Compound  Space group  System  Theory  Remark  Result
aqueous conversion of [Ru(C6H6NO6)(H2O)2] (octahedral, doublet, ligand bound by 1 amine N and 3 carboxyl O) to [Ru(C6H7NO6)(OH)(H2O)2] (octahedral, doublet, ligand bound by 1 amine N and 2 carboxyl O, protonated at carboxyl O)  -  balanced by liquid water; ligand, in any protonation state: nitrilotriacetate  PBE0-D3(BJ)/SMD//B3LYP-D4 with no outer waters  not checked against measurements  standard Gibbs energy change (ΔG°, 25 °C) 24.7 kJ/mol
α-Al2O3  R-3c  C on Al's site, charge +3, spin 1, about C1 symmetry, nucleus: Al with 6 O at 1.83 to 1.99 Å, 1.85 Å from the atom with the most spin  DD-PBE0 on HSE06 geometries  -  spin density integrated over the atom's Voronoi cell -0.009 electrons
wet-etch step in which aqueous HF₂⁻ breaks the Si-H bond of the silicon model cluster SiH₂(SiH₃)-H  -  3 additional explicit water molecules, 1 M etchant, associative mechanism  PBE0-D3(BJ)/SMD//B3LYP-D4  this method missed its lab check; the change with temperature is unreliable  log₁₀(k_TST/s⁻¹) per bond (80 °C, [etchant] = 1 M) 0.9
AlN(101̄0) fully covered by NH₂ on the top Al sites and H on the top N sites, one per site  -  reaction N-AlMe2* + NH3 + NH3 → N-AlMe(NH2)* + CH4 + NH3 (co-reactant's ligand exchange; following N-H* + AlMe3 → N-AlMe2* + CH4; the grafted Al is bonded to one N and one NH2 of the surface), surface cell area 0.93 nm²  r2SCAN+rVV10  -  zero-point energy correction to the activation energy from the adsorbed state -0.09 eV; difference in zero-point energy between the transition state and the separated reactants 0.07 eV; zero-point correction to the co-adsorption energy of both molecules before reaction 0.16 eV; zero-point correction to ΔE_rxn, from the separated reactants to the separated products 0.01 eV
OH-terminated α-cristobalite SiO₂(101) bearing 4.9 single Si–OH groups per square nanometer  -  surface Si atom (bonded to 3 O, and to C of the adsorbate; 1.7 Å below the adsorbate-free surface's top heavy atom) beside reacted C2F4 (turned into C2HF4O (with OH from the slab, on Si)), coverage 0.61 × 10¹⁴ cm⁻²  r2SCAN+rVV10  other products may be lower  Si–O bond length 1.61 Å; length of the Si-C bond to the adsorbed species 1.93 Å
short-circuited MoN(0001)/Ga₀.₆₇Sc₀.₃₃N(0001)/MoN(0001) capacitor with a wurtzite film and Mo-terminated electrodes  -  8 cation planes thick, ordered alloy with zigzag chains of the rarer cation, NiAs-type MoN strained to fit the film, single domain, planes counted from the interface that the polarization points away from  r2SCAN+rVV10  not checked against measurements; an interface reacted  out-of-plane polar cation–anion displacement δz in cation plane 1 1.19 Å; out-of-plane polar cation–anion displacement δz in cation plane 2 0.59 Å; out-of-plane polar cation–anion displacement δz in cation plane 3 0.57 Å; out-of-plane polar cation–anion displacement δz in cation plane 4 0.58 Å; out-of-plane polar cation–anion displacement δz in cation plane 5 0.59 Å; out-of-plane polar cation–anion displacement δz in cation plane 6 0.61 Å
SnCl₄(ads) on surface-fluorinated monoclinic-phase HfO₂(1̄11) with 18.3 F per 100 Å²  -  molecularly adsorbed at 0.76 per nm²  r2SCAN+rVV10  not checked against measurements; the surface is metastable, as it has a lower form  adsorption energy E_ads (negative = exothermic) -0.56 eV
H2O adsorbed on bare Ru(0001)  -  coverage 0.99 per nm², intact  r2SCAN+rVV10  -  substrate deformation energy E_def,sub 0.03 eV; adsorbate distortion energy 0.01 eV; interaction energy of adsorbate and substrate frozen in their adsorbed geometries -0.78 eV; E_ads,nl (nonlocal dispersion part of the adsorption energy) -0.16 eV; change in zero-point energy upon adsorption 0.07 eV; highest normal-mode wavenumber of the adsorbate in the harmonic approximation 3750 cm^-1
intermetallic LiRhIn₂  Fm3̄m, No. 225  -  TASK  not checked against measurements  spin-summed Fermi surface area 32.3 Å⁻²; average Fermi velocity 10.7 ×10⁵ m/s; DOS at EF 0.325 states/(eV atom)
amorphous indium gallium zinc oxide with an atomic ratio of In:Ga:Zn = 5:1:3  -  O atom (bonded to 2 In and 1 Ga; 2.85 Å from the defect) at an O vacancy (charge +2; the missing O was bonded to 2 In and 1 Zn; nearest metals Zn at 2.2 Å, In at 2.3 Å, In at 2.7 Å, Zn at 3.2 Å and In at 3.3 Å)  LAK on r2SCAN geometries  such values missed their lab check; a learned potential made the glass  ¹⁷O QCC (C_Q) 4.76 MHz
α-germanium  -  substitutional W atom (WGe), energetically preferred configuration in each charge state  DFT-HSE06  the spin is unsure  formation energy change ΔE_form at the VBM for defect charge -1 and a -1.5% hydrostatic change in cell volume 30 meV; E_f(ε) − E_f(0) for charge state q = -1 with EF at the VBM, biaxial strain ε = -2% in the (001) plane, most favorable orientation -102 meV
gas-phase abstraction Ni(acac)2 + Cl → Ni(CH3C(O)CHC(CH2)O)(acac) + HCl  -  acac: acetylacetonate  ωB97X-D3(BJ)  -  distance between the newly bonded Cl and H atoms in the second product 1.28 Å; Mayer's bond order for the new chlorine-hydrogen bond in the second-listed product 0.99; q(Cl) (Hirshfeld, second product) -0.13 e
amorphous InGaZnO₄ cooled from the melt at 270 K/ps  -  O atom (bonded to 1 Ga and 3 Zn at 1.87 to 2.43 Å), quenched structure 6, no defects  DFT-r2SCAN  such values missed their lab check; a learned potential made the glass  ¹⁷O QCC (C_Q) -3.46 MHz; EFG asymmetry parameter η 0.59
gas-phase dissociation Ni(CO)(PMe3) → Ni(CO) + PMe3  -  -  ωB97M-V//ωB97X-D3(BJ)  not checked against measurements  bond dissociation energy at 0 K 1.81 eV
COH adsorbate on Ru/Si-terminated RuSi(110) in the CsCl structure  -  -  rev-vdW-DF2  this method missed its lab check  formation energy relative to CH₄(g), H₂O(g) and H₂(g) 2.01 eV
gas-phase dissociation W(CO)4(SMe2) → W(CO)3(SMe2) + CO  -  -  B2GP-PLYP-D3(BJ)//ωB97X-D3(BJ)  not checked against measurements  bond dissociation energy at 0 K 2.06 eV
gaseous ZnCl(OEt)  -  name: chloro(ethoxo)zinc  ωB97X-D3(BJ)  -  Hirshfeld charge on Zn 0.59 e; Hirshfeld charge on Cl -0.30 e; Hirshfeld charge on the ethoxy ligand -0.30 e
the reaction CH3CH2C* → CH3CHC* + H* on Mo(321)  -  -  harmonic transition-state theory on r2SCAN+rVV10//rev-vdW-DF2  the same calculation in rev-vdW-DF2 missed its lab check on barriers  log10 k_fwd (s⁻¹) at 200 °C 11.3; log10 k_fwd (s⁻¹) at 300 °C 11.6; log10 k_fwd (s⁻¹) at 400 °C 11.8; 300 °C reverse rate constant per site at unit coverages, log10(k/s⁻¹) 4.7
the gas-phase dissociative electron attachment e⁻ + Hf(O)H2 → Hf(O)H + H⁻  -  -  ωB97M-V//ωB97X-D3(BJ)  not checked against measurements  thermochemical threshold at 0 K 2.31 eV
CoSi  P213  free-standing 1.08 nm diameter [100] nanowire, 38 atoms per repeat, as Co19Si19, 300 K, current along the wire  PBEsol on rescaled r2SCAN geometries  not checked against measurements; functionals differ widely on its moments  ballistic electrical conductance for a chemical potential shift of -0.2 eV 2.57 G₀; ballistic electrical conductance for a chemical potential shift of -0.1 eV 2.65 G₀; ballistic electrical conductance for a chemical potential shift of +0.1 eV 3.54 G₀; ballistic electrical conductance for a chemical potential shift of +0.2 eV 3.47 G₀
4H-silicon carbide  -  Co at the Si position (CoSi), 4H polytype, charge -1, spin 2, on the hexagonal site of Si, about Cs symmetry, nucleus: C with 3 Si at 1.84 to 1.86 Å and 1 Co at 1.98 Å, 1.98 Å from the atom with the most spin, mean of 3 alike  PBEsol on HSE06 geometries  the ground state is unsure; not a gapped ground state in this method  isotropic HFCC for ¹³C 5.60 MHz; b(¹³C) (where A∥ = a + 2b) 3.91 MHz; spin density integrated over the atom's Voronoi cell 0.212 electrons
amorphous Si3N4 with 4.3 NH2 and 4.3 NH per nm²  -  reaction [C2H3O2]* + Hf(OiPr)4 → OiPr* + [C2H3O2]Hf(OiPr)3 (Hf(OiPr)4 = tetraisopropoxohafnium) at a full inhibitor layer of acetic acid (bound by AcOH + NH2* → C2H3O2* + NH3; 4.3 per nm²), 1.16 nm² cell, gas at 10 Pa  transition-state theory on r2SCAN+rVV10  not checked against measurements; crowded by its periodic images; its edge-sharing tetrahedra may be unusually reactive; one patch of a glass that a learned potential made; the slab has a lower form; with estimated vibrations  log10(ν / s⁻¹) of the reaction out of the adsorbed state at 250 °C 13.1; log10 of the forward rate constant from the adsorbed state (s⁻¹) at 250 °C -10.7
isolated neutral Kr–Mo atom pair  -  sign convention: + for a positive Mo end, state: lowest found  scalar-relativistic r2SCAN  -  dipole moment at a separation of 0.3 Å 0.67 D; dipole moment at a separation of 0.35 Å -2.15 D; dipole moment at a separation of 0.4 Å -1.84 D; dipole moment at a separation of 0.45 Å 1.60 D; dipole moment at a separation of 0.5 Å -0.85 D; dipole moment at a separation of 0.6 Å -1.90 D
reaction H₂O* + I* → HI* + OH* on Si-terminated tetragonal WSi₂(112)  -  -  rev-vdW-DF2  not checked against measurements  ΔEr (each adsorbed species calculated separately) 0.34 eV
aqueous cleavage of the Sn-O bond of Sn(OH)3-OGa(OH)2(H2O) (a cluster model of an oxide of In, Ga, Zn or Sn, such as IGZO or ITO) by H3PO4  -  3 additional explicit water molecules, 1 M etchant, alternative to the lowest pathway found, incoming group binds to the metal first  PBE0-D3(BJ)/SMD//B3LYP-D4  this method missed its lab check; the metal has fewer neighbors than in many solids, so may react far more easily than its film; the metal may hold too few waters; ωB97M-V's barriers on metals are below measured ones; forms with a further bridge, which can be much lower, were left out  maximum Gibbs energy rise from the reactants or any minimum to a later transition state at 25 °C 47.4 kJ/mol
wurtzite zinc(II) oxide  P6₃mc, No. 186  vacancy-Mg pair (VZn–MgZn), charge +1, spin 3/2, about Cs symmetry, nucleus: O with 3 Zn at 2.00 to 2.01 Å, with the most spin, mean of 2 alike  DFT-HSE06  -  isotropic part of the ¹⁷O hyperfine tensor -17.7 MHz; electron–nuclear dipolar coupling constant T for ¹⁷O (A∥ = A_iso + 2T) -41.2 MHz; ¹⁷O quadrupole coupling constant -13.1 MHz; EFG asymmetry parameter η 0.00; spin density integrated over the atom's Voronoi cell 0.843 electrons; l = 0 projected spin population in the atom's PAW sphere 0.013 electrons
(0001)-oriented wurtzite AlN between short-circuited titanium-terminated TiC(111) electrodes  -  d = 8 cation planes, B1-phase TiC strained to be commensurate with the film, one domain, abrupt junctions, P pointing toward higher plane numbers  r2SCAN+rVV10  not checked against measurements  out-of-plane polar cation–anion displacement δz in cation plane 7 0.60 Å; out-of-plane polar cation–anion displacement δz in cation plane 8 0.64 Å
rhodium silicide  P2₁3, No. 198  slip along [110] on the (001) plane, cut between adjacent atomic planes with a spacing of 1.43 Å  DFT-r2SCAN  -  length of the slip vector, b 6.623 Å
wurtzite gallium(III) nitride  P6₃mc, No. 186  H-vacancy pair (Hᵢ–V_Ga), charge -1, spin 1/2, about C1 symmetry, nucleus: H with 1 N at 1.03 Å, part of the defect, 2.76 Å from the atom with the most spin  DFT-HSE06  -  eigenvalue of A(¹H) closest to zero -3.13 MHz; intermediate-magnitude principal value of the ¹H hyperfine tensor -3.53 MHz; ¹H A-tensor principal component of greatest magnitude 7.89 MHz
gas-phase dissociative ionization e⁻ + TiMeF → TiMe + F⁺ + 2 e⁻  -  -  B2GP-PLYP-D3(BJ)//ωB97X-D3(BJ)  not checked against measurements  thermochemical threshold at 0 K 23.79 eV
gaseous SiH3SiH  -  name: silylsilylene  ωB97M-V//ωB97X-D3(BJ)  -  vertical IP 8.79 eV; adiabatic ionisation energy 8.25 eV
zinc-blende indium(III) arsenide  -  Mo in an interstitial position (Moᵢ)  DD-RSH-CAM  a lower state may be missing; a charge may not be stable; a further charge may be stable; this method missed its lab check  most positive stable charge 3 e